Within evGW0@r²SCAN, the magnesium mercury zinc selenide MgHg$_{2}$Zn$_{3}$Se$_{6}$ (Pmm2) is found to have a calculated lowest direct bandgap of 1.530 eV and an optical transition energy (median) of 5.945 eV.
GeLiNO (R-3) was studied in vdW-DF3-opt2, where its average electron effective mass equals 0.82 m_e.